MgCN2 in P63/mmc, In_{Mg} center, 1-in-18 replacement | HSE06 hybrid DFT (remark: doubtful: it includes the strain energy of another functional's geometry) | ΔE_sub 4.65 eV
YInSnBr6 in P312, (11-20) surface, 7.4 Å film | DFT (PBEsol) | average nearest-neighbor distance ⟨dNN⟩ 2.729 Å | film thickness measured between the outermost atomic centers 6.429 Å | separation of the closest pair of atoms 2.652 Å
Al2PAs in Pca21, neutral P vacancy, 32-atom cell, from the pure elements | HSE06 hybrid DFT | formation enthalpy 3.28 eV
W8Cr in I4/mmm | PET-OMat-S (machine-learned potential) | elastic stiffness constant C44 130.0 GPa | Poisson's ratio (Hill) 0.296 | vL (polycrystal) 5.096 km s⁻¹ | transverse acoustic velocity vT in polycrystalline form 2.741 km s⁻¹ | Debye temperature (elastic) 363.7 K
(11-20) Co3AgCu3 surface in R3m, t_film = 3.8 Å | DFT (PBEsol) | E_surf 1.99 J/m2
YBiO3 in R-3 | DFT-LDA (remark: doubtful: it includes the strain energy of another functional's geometry) | heat of formation -2.70 eV/atom
CaAu2Zn5 in Immm | HSE06 hybrid DFT (remark: doubtful: it includes the strain energy of another functional's geometry) | heat of formation -0.30 eV/atom
GaBiV2O8 in P-1 | LAK (remark: doubtful: it includes the strain energy of another functional's geometry) | heat of formation -2.27 eV/atom
Ti3Cu2Ga in P4/mmm, (110) surface, 7.9 Å film | DFT (PBEsol) | E_surf 1.90 J/m2
Ta3Al2C in P4132, S_{C} center, 1-in-4 replacement | N12 | ΔE_sub 0.67 eV
(10-10) Pb4S2SeTe surface in R-3m, t_film = 6.2 Å | HSE12 | VBM depth below vacuum 4.94 eV
Zr3NbAl2C2 in P3m1, (11-20) surface, 4.8 Å film | r2SCAN meta-GGA | E_surf 2.20 J/m2